At the r2SCAN+rVV10 level, Fm-3m Au(111)/Fm-3m NaI(100), coincidence cell 2 (remark: this method failed a lab check: work of separation) shows a work of separation of 0.488 J/m^2.
At the r2SCAN+rVV10 with HSE06 band edges level, monolayer HfSe2 on Mg(10-10) (remark: this method failed a lab check: a barrier's change between two contacts, against spectra) shows an n-type Schottky barrier height of 0.161 eV and a p-type Schottky barrier height of 0.975 eV.
According to r2SCAN+rVV10, Fm-3m Co2MnSi(110)/F-43m ZnS(110) has a minimum distance across the interface d_min of 2.25 Å and an interfacial dipole energy of 0.894 eV.
At the G0W0 from r2SCAN (with r2SCAN's spin-orbit coupling added) level, Y2(O2)3 (space group R-3c) shows a calculated smallest direct gap from G0W0 with spin-orbit coupling of 6.49 eV and a calculated offset of the smallest direct gap above the band gap in G0W0 with SOC of 0.09 eV.
At the r2SCAN+rVV10 with HSE06 band edges level, P6_3mc AlN(10-10) contacted by Fm-3m Pt(111), coincidence cell 2 (remark: this method failed a lab check: a barrier's change between two metals on one substrate) shows an n-type Schottky barrier height of 3.47 eV and a p-type Schottky barrier height of 2.18 eV. In the lab, Pt on AlN shows a Schottky barrier for electrons of 0.9 eV (film, 293 K, apparent barrier, ideality factor 5.5, inhomogeneous interface, 2 nm GaN cap, Si-doped, I-V).
According to r2SCAN+rVV10, R-3c Ga2O3(01-12)/R-3 ZnPdF6(01-12) has a work of separation of 1.03 J/m^2, a minimum distance across the interface d_min of 1.87 Å and an interfacial dipole energy of -2.09 eV.
At the HSE06 + spin-orbit coupling level, the junction between GeSn (Sn content 6.25%) and SiGe (Ge content 50%) grown on Si0.5Ge0.5(001) shows a conduction-band edge of Si0.5Ge0.5 above that of Ge0.9375Sn0.0625 of -0.166 eV, a valence-band edge of Ge0.9375Sn0.0625 above that of Si0.5Ge0.5 of 0.656 eV, a calculated bandgap of Ge0.9375Sn0.0625 of 0.479 eV and a calculated bandgap of Si0.5Ge0.5 of 0.968 eV.
According to r2SCAN+rVV10, R-3c LaAlO3(01-12) on Cmcm La3TaO7(100), fit 3 has a minimum distance across the interface d_min of 2.32 Å.